With WC, we obtain for ScAl3N4 (P3m1, trigonal) (at 16 GPa) a CBM effective mass of 0.84 mₑ.
With DFT-PBE, we obtain for M'-yttrium tantalate (P2/c, monoclinic) (+2% uniaxial strain along [010]) (remark: doubtful: the k-points may have missed a band edge, or a crossing of bands) a CBM effective mass of 2.01 mₑ.
With GLLB-SC, we obtain for YAlO3 (yttrium orthoaluminate) (Imma, orthorhombic) (+2% biaxial strain in the (001) plane, other dimensions held) a CBM effective mass of 0.87 mₑ.
Measurements on BaTiO3 (P4mm) find an electron mass of 6.5 m_e (n-type). Calculations on cubic barium titanate (Pm-3m, cubic) (-1% uniaxial strain along [001]) with revPBE yield a CBM effective mass of 0.58 mₑ.
Calculations on In3AlN4 (Cm) (+1.5% biaxial strain in the (001) plane, other dimensions held) with DFT-r2SCAN yield a CBM effective mass of 0.09 mₑ.
With r2SCAN+rVV10, we obtain for Sr2ScTaO6 (P4/mmm) (remark: doubtful) a CBM effective mass of 0.46 mₑ.
Calculations on Al3AsSb2 (P3m1) with DFT-PBE yield a CBM effective mass of 0.09 mₑ.
With GLLB-SC, we obtain for a nanosheet of PtSe2 (platinum diselenide) (-2.4% uniaxial strain in its plane, at right angles to a shortest lattice vector) (remark: doubtful) a CBM effective mass of 0.30 mₑ.
With DFT-r2SCAN, we obtain for HfTiO4 (hafnium titanate) (P-4m2, tetragonal) (on the lattice of HfSnO4) (remark: doubtful) a CBM effective mass of 1.24 mₑ.
With r2SCAN+D4, we obtain for BiBr (bismuth monobromide) (C2/m, monoclinic) (on the lattice of BiI) a CBM effective mass of 0.25 mₑ.
Calculations on BeCd2S2Se (P3m1, trigonal) with DFT-PBE yield a CBM effective mass of 0.16 mₑ.
Calculations on monoclinic rubidium molybdate with DFT-PBE (remark: doubtful) yield a CBM effective mass of 2.21 mₑ.
Calculations on NaTaSO2 (P4/mmm, tetragonal) (-2% biaxial strain in the (110) plane) with DFT (LDA) yield a CBM effective mass of 0.24 mₑ.
Calculations on Cd3Zn3S4Se2 (P3m1, trigonal) with DFT-PBE yield a CBM effective mass of 0.11 mₑ.
When SiO2 (amorphous) is measured, the electron mass is 0.5 m_e (film, tunnelling effective mass, thermally grown thin oxide, Fowler-Nordheim tunnelling). With DFT-PBE, we obtain for SiO2 (silica) (P6222, hexagonal) (+0.75% biaxial strain in the (10-10) plane) a CBM effective mass of 0.52 mₑ.
Calculations on WMoS4 (R3m, rhombohedral) (+3% uniaxial strain along [1-100], other dimensions held) with GFN1-xTB (tight binding) (remark: doubtful: it relaxed to a cell whose proportions differ from the given one's by over 8%) yield a CBM effective mass of 0.81 mₑ.
Calculations on GeSi2O6 (C222, orthorhombic) with DFT (LDA) yield a CBM effective mass of 0.54 mₑ.
Calculations on Na3LiZn2S4 (Imm2, orthorhombic) with DFT-PBE yield a CBM effective mass of 0.23 mₑ.
With DFT (LDA), we obtain for YNbO4 (yttrium niobate) (P-4m2, tetragonal) (remark: doubtful) a CBM effective mass of 0.57 mₑ.
With DFT-r2SCAN, we obtain for Ge3Si3N8 (C2, monoclinic) (on the lattice of Zr3Si3N8) a CBM effective mass of 0.25 mₑ.
Calculations on LiC (Immm, orthorhombic) (-1.5% biaxial strain in the (100) plane) with DFT (LDA) yield a CBM effective mass of 0.54 mₑ.
Calculations on Ga3AlO6 (R3) (+2.4% uniaxial strain along [11-20]) with DFT-PBEsol yield a CBM effective mass of 0.27 mₑ.
Calculations on CdGeO2 (P4/nmm, tetragonal) (on the lattice of CdSnO2) with r2SCAN+rVV10 yield a CBM effective mass of 0.59 mₑ.
With r2SCAN+rVV10, we obtain for KLaHfTiO6 (F-43m, cubic) (at 9 GPa) (remark: doubtful) a CBM effective mass of 0.63 mₑ.
Calculations on Pb2ZrTiO6 (PZT 50/50) (I4/m, tetragonal) (+3% biaxial strain in the (001) plane) with DFT-PBE (remark: doubtful: the result may have an error that comes from the set-up or the analysis) yield a CBM effective mass of 0.86 mₑ.
With GLLB-SC, we obtain for Li9P2N (R-3m, rhombohedral) (-1.5% biaxial strain in the (10-10) plane) (remark: doubtful) a CBM effective mass of 0.43 mₑ.
Calculations on Al3PAs2 (P3m1, trigonal) (+1.5% shear strain between [11-20] and [0001]) with DFT-PBE (remark: doubtful) yield a CBM effective mass of 0.33 mₑ.
With PW91, we obtain for SnZnSe2 (P-6m2, hexagonal) a CBM effective mass of 0.57 mₑ.
Calculations on RbAgSe (F-43m) with DFT-r2SCAN yield a CBM effective mass of 0.14 mₑ.
Calculations on Cs2CaV4O12 (P4/mmm, tetragonal) with PBE+U (remark: doubtful) yield a CBM effective mass of 2.82 mₑ.
With GFN1-xTB (tight binding), we obtain for AlB3N4 (Imm2) (at 6 GPa) (remark: doubtful: the gap is so narrow that the bands may be inverted) a CBM effective mass of 0.56 mₑ.
With DFT-PBE, we obtain for Hf8O13 (R-3, rhombohedral) (-0.8% biaxial strain in the (10-10) plane) (remark: doubtful) a CBM effective mass of 0.64 mₑ.